DFT results

formula & space group & system & method & remark & result \\
\hline
ordered Hf0.5Zr0.5O2 & Pc, monoclinic & Y-for-Zr substitution next to the H interstitial, polar orthorhombic phase, Hf and Zr in alternate (001) planes, charge -1, spin 1/2, about C1 symmetry, nucleus: Hf with 7 O at 2.04 to 2.28 Å and 1 H at 2.40 Å, 3.38 Å from the atom with the most spin & HSE06 hybrid DFT & this charge is never the stable one & net spin on the atom (in its Voronoi cell) 0.028 electrons; net d spin on the atom (in its PAW sphere) 0.028 electrons \\
monoclinic HfO2 & P2_1/c, monoclinic & Nb-for-Hf substitution next to a Sr-for-Hf substitution, charge 0, spin 1/2, about C1 symmetry, nucleus: Hf with 7 O at 2.03 to 2.22 Å, 3.08 Å from the atom with the most spin & r2SCAN on HSE06 geometries & this charge is never the stable one & net spin on the atom (in its Voronoi cell) -0.004 electrons \\
Ge-I & - & vanadium interstitial, at the measured lattice, charge +1, spin 2, about Td symmetry, nucleus: Ge with 4 Ge at 2.45 to 2.51 Å and 1 V at 2.85 Å, 2.85 Å from the atom with the most spin, mean of 6 alike & PBEsol on HSE06 geometries & not a gapped ground state in this method & net spin on the atom (in its Voronoi cell) 0.068 electrons \\
cubic Y2O3 & - & Si-for-Y substitution next to an O vacancy defect, charge +2, spin 1/2, on the Y site with 6 O at a mean 2.28 Å, about C1 symmetry, nucleus: Y with 5 O at 2.19 to 2.41 Å, 4.08 Å from the atom with the most spin & PBEsol on HSE06 geometries & - & net spin on the atom (in its Voronoi cell) 0.216 electrons \\